DFT results

crystal  space group  system  theory  remark  equilibrium activation energy of diffusion by Ti vacancies, from its most stable site (Ti-rich) [eV]  equilibrium activation energy of diffusion by Ti vacancies, from its most stable site (B-rich) [eV]
TiB2  #191  Y solute, chemical potentials bounded by the elemental phases or spontaneous vacancy formation, competing compounds not considered  optB86b-vdW on r2SCAN geometries  the same calculation in r2SCAN missed its lab check; may not be converged with the cell's size; this route is in doubt  11.13  7.84